DFT results

formula	symmetry	system	method	remark	result
orthorhombic platinum monosilicide	Pnma, orthorhombic	(011) facet, MnP-type structure (b < a < c), 15.4 Å slab relaxed in a 1×1 cell, cleaved between atomic planes 1.03 Å apart, Si-terminated on both sides, outermost Si atom	DFT-r2SCAN	in r2SCAN the structure is unstable, or nearly so, even before it's strained	outward displacement from the bulk site -0.09 Å; lateral displacement from the bulk site 0.23 Å; Bader charge 0.80 e; shortest Si-Pt distance 2.476 Å
cubic hafnium monocarbide	Fm-3m, cubic	(100) facet, slab thickness 16.2 Å, 1×1 surface unit cell, geometry optimized, interplanar distance at the cut 2.32 Å, mixed Hf/C termination on both faces, C at depth 2.30 Å from the uppermost atom	DFT-r2SCAN	-	outward displacement from the bulk site 0.02 Å; lateral displacement from the bulk site 0.00 Å; Bader charge -2.03 e; shortest C-Hf distance 2.219 Å
cubic rhodium monosilicide	P213, cubic	(100) facet, B20 structure, 18.7 Å slab, relaxed in the 1×1 cell, cut between atomic planes 1.43 Å apart, with Rh and Si outermost on both sides, for the Si atom 0.05 Å below the outermost atom	DFT-r2SCAN	-	outward displacement from the bulk site -0.15 Å; lateral displacement from the bulk site 0.09 Å; Bader charge 0.72 e; shortest Si-Rh distance 2.398 Å
hexagonal titanium diboride	P6/mmm, hexagonal	(10-10) facet, AlB2 prototype, asymmetric slab 15.7 Å thick, relaxed (1×1) cell, interplanar gap at the cut 0.87 Å, B and Ti terminations, outermost Ti site of the Ti-terminated surface	DFT-r2SCAN	r2SCAN probably overstates the clean faces' magnetism	outward displacement from the bulk site -0.12 Å; lateral displacement from the bulk site 0.00 Å; Bader charge 1.29 e; shortest Ti-B distance 2.282 Å
cubic cobalt metal	Fm-3m, cubic	[010] step on the (100) surface, 9-fold coordinated Co atom (neighbors within 2.94 Å) on the stepped (301) surface with 5.2 Å wide terraces and unreconstructed single-layer steps	DFT-PBEsol	-	outward displacement from the bulk site (normal to the vicinal surface) 0.02 Å; mean change in its bond lengths from the bulk -0.2 %; centre of its occupied d states (relative to the Fermi level) -2.06 eV; atomic magnetic moment 1.74 μB
Pt	Fm-3m	open step along [11-2] on the (111) surface, unreconstructed, one layer high, from the vicinal (354) surface with terraces 11.1 Å wide, for the Pt atom with 8 neighbours within 3.32 Å	DFT-PBEsol	-	outward displacement from the bulk site (normal to the vicinal surface) -0.13 Å; mean change in its bond lengths from the bulk -1.3 %; centre of its occupied d states (relative to the Fermi level) -2.72 eV
tetragonal copper dialuminide	I4/mcm, tetragonal	(001) facet, C16 structure, 16.8 Å slab, relaxed in the 1×1 cell, cut between atomic planes 1.20 Å apart, with Cu outermost on one side and Al on the other, on the side cut with Cu outermost, for the Al atom 1.19 Å below the outermost atom	DFT-r2SCAN	-	outward displacement from the bulk site 0.22 Å; lateral displacement from the bulk site 0.76 Å; Bader charge 1.11 e; shortest Al-Cu distance 2.439 Å
cubic ruthenium metal	Fm-3m, cubic	(311) facet, surface relaxed with 1×1 periodicity, 16.0 Å slab terminated at a 1.14 Å interplanar gap, Ru lying 2.11 Å inward of the highest surface atom	DFT-r2SCAN	r2SCAN probably overstates the clean faces' magnetism	outward displacement from the bulk site 0.01 Å; lateral displacement from the bulk site 0.01 Å; Bader charge 0.05 e; shortest Ru-Ru distance 2.54 Å
ZrAl3	I4/mmm	(100) surface, D023 structure, 16.0 Å slab, relaxed in the 1×1 cell, cut between atomic planes 2.00 Å apart, with Zr and Al outermost on both sides, for the Al atom 0.13 Å below the outermost atom	DFT-r2SCAN	-	outward displacement from the bulk site 0.02 Å; lateral displacement from the bulk site 0.04 Å; Bader charge -0.12 e; shortest Al-Zr distance 2.866 Å
cubic cobalt disilicide	Fm-3m, cubic	(210) facet, C1 (fluorite) structure, 15.4 Å slab, 1×1 relaxed cell, cleavage between planes spaced 0.59 Å, asymmetric slab with Co outermost on one face and Si on the other, Co-terminated face, Si site at 1.20 Å depth below the top atom	DFT-r2SCAN	r2SCAN probably overstates the clean faces' magnetism	outward displacement from the bulk site 0.09 Å; lateral displacement from the bulk site 0.23 Å; Bader charge 0.53 e; shortest Si-Co distance 2.202 Å
tetragonal hafnium dioxide	P42/nmc, tetragonal	(100) facet, tetragonal structure, 17.9 Å slab, relaxed in the 1×1 cell, cut between atomic planes 1.79 Å apart, with Hf and O outermost on both sides, for the Hf atom 1.57 Å below the outermost atom	DFT-r2SCAN	may depend on the slab's thickness	outward displacement from the bulk site 0.42 Å; lateral displacement from the bulk site 0.78 Å; Bader charge 2.64 e; shortest Hf-O distance 2.026 Å